Calculated properties

VASP (PBEsol, Makov-Payne) gives polar-phase HfO2 containing an isolated silicon atom at chemical potential Δμ(O) = −2 eV a thermal trap depth of the first electron of 0.409 eV, an optical depth of the first trapped electron of 2.01 eV, a U (correlation energy) of -0.104 eV and an Eb of 0.000 eV.